Calculated properties

PBE run on Li2 O3 in C2/m, no. 12 finished: density of states within about 0.2 eV of the Fermi level = 0.618 states/eV per atom